o-HfO2 (Pca2_1), Va_O–C_O complex, charge state -4, 3-fold coordinated O site, C1 symmetry by RPBE at r2SCAN's lattice -> mean C–Hf distance (defect C to 3 Hf neighbours) 2.093 Å
gaseous In(AsH3), name: (arsine)indium by binary-encounter-Bethe (BEB) theory on G0W0 levels//ωB97X-D3(BJ) (remark: not checked against measurements) -> electron-impact TICS at 8 eV 1.52 Å², electron-impact TICS at 10 eV 2.46 Å², electron-impact TICS at 12 eV 3.45 Å², electron-impact TICS at 15 eV 5.11 Å², electron-impact TICS at 20 eV 7.42 Å², electron-impact TICS at 30 eV 10.0 Å²
Al substituting for Co at the Σ9 (221)[1-10] symmetric tilt grain boundary in fluorite CoSi2, 0.79 solute atoms per nm² by LAK + Landauer transport (remark: the same calculation in r2SCAN missed its lab check on pure metals' clean boundaries; may not be converged) -> excess specific resistance relative to the clean boundary -0.2 fΩ m², AR 1.85 fΩ m², ⟨R⟩, average electron reflection probability 59.9 %, Landauer conductance per unit area 0.3235 ×10¹⁵ S/m²
gas-phase dissociative electron attachment e⁻ + MoO2H(iPr-amd) → Mo(O)H(iPr-amd) + O⁻, iPr-amd: N,N'-diisopropylacetamidinato by PBE0-D3(BJ)//ωB97X-D3(BJ) (remark: not checked against measurements; a ground state's spin is unsure) -> thermochemical threshold Eth(0 K) 4.77 eV
interstitial O near the interface of SiO2 on the polar faces of GaN, 0.2 Å into the GaN from interface 1, the Ga face, (0001), of GaN against SiO2, bonded to 2 Ga + 1 N at charge +2, bonded to 3 Ga at charge -2 by HISS (remark: one site in one model; one charge is only metastable; the same calculation in HSE06 missed its lab check) -> Et − Ev (+2/+1), GaN -0.17 eV
clean Si0.25Ge0.75(001)-2×1, band of the scissor of AsH2 bonded to Si (one mode per cell) at the reacting site after the step AsH3(g) → AsH2* + H* (at the two atoms of one dimer (bare Si and bare Si)), lateral cell size 2.5 nm² by rev-vdW-DF2 (remark: the product may have lower forms) -> harmonic frequency 938 cm-1
single gold adatom at the B-type step edge, with its triangular microfacet, on titanium (0001) by transition-state theory on RPBE with PBEsol's prefactor (remark: the same calculation in r2SCAN+rVV10 missed its lab check on barriers) -> hop frequency per pathway for crossing the descending step at 25 °C 750 s⁻¹, hop frequency per pathway for crossing the descending step at 100 °C 55000 s⁻¹, hop frequency per pathway for crossing the descending step at 250 °C 7.5e+06 s⁻¹, hop frequency per pathway for crossing the descending step at 400 °C 1.1e+08 s⁻¹
rhombohedral MoS2, Ba_Mo center by HSE06 (remark: a charge may not be stable; a further charge may be stable) -> lowest charge state that is stable -2 e
the reaction Si2H6* → 2 SiH3* on Ru(0001) precovered with 5.9 Cl per nm², 1.02 nm² cell by RPBE//rev-vdW-DF2 (remark: an adsorbate has partly split; it may split as it lands; the barrier may be too low, as DFT didn't follow the whole path) -> intrinsic activation energy of the surface step, from the adsorbed reactant 0.51 eV
OH-capped Si(111) with 2.6 OH per nm² swapped for F (one OH on every top Si before exchange), lateral cell area of 1.15 nm² by RPBE//r2SCAN+rVV10 (remark: r2SCAN+rVV10 missed its lab check on level shifts) -> E_vac(modified) − E_vac(unmodified), each relative to the potential deep in the slab 0.58 eV
MgO, Sc_Mg–Ga_Mg complex, charge -1, spin 1/2, about C2v symmetry, nucleus: O with 5 Mg at 2.03 to 2.13 Å and 1 Sc at 2.20 Å, 2.2 Å from the atom with the most spin, mean of 2 alike by PBEsol on HSE06 geometries (remark: not a gapped ground state in this method) -> a_iso(¹⁷O) -5.94 MHz, anisotropic part b of the ¹⁷O hyperfine interaction (A∥ = a_iso + 2b) -3.49 MHz, site spin magnetisation (Voronoi-cell integration) 0.030 electrons
Ru occupying Si sites at the (101) twin plane in C54 TiSi2, 1.24 solute atoms per nm², axes named a < b < c by PBEsol (remark: not checked against measurements) -> most-stable-site segregation energy, bulk TiSi2 same-site reference, negative when bound -0.89 eV